First-principles data

aqueous cleavage of the Si-H bond of Si-H at a corner of a ten-atom cage cut from silicon and capped with H, as on a (111) face (a cluster model of silicon) by water (helped by NH3), 3 additional explicit water molecules, 1 M etchant, associative mechanism | ωB97M-V/C-PCM//B3LYP-D4 (remark: this method missed its lab check; in ωB97M-V/SMD it lies below a neighboring minimum, so is no barrier from that side) | Gibbs energy of the third transition state relative to the separated reactants (H transfer, 25 °C): 108.2 kJ/mol
the aqueous cleavage of the Zr-O bond of ZrF3-OSi(OH)3 (a cluster model of a silicate of Zr) by F⁻, 3 further explicit waters, etchant at 1 mol/L, a path on which the metal first binds the new group | r2SCAN-D4/SMD//B3LYP-D4 (remark: this method missed its lab check; no saddle was found, so a constrained structure stands in for it; includes the metal's uptake of water; the metal may hold too few waters; forms with a further bridge, which can be much lower, were left out) | Gibbs energy of the third transition state relative to the separated reactants (Zr-O breaks, 25 °C): -62.5 kJ/mol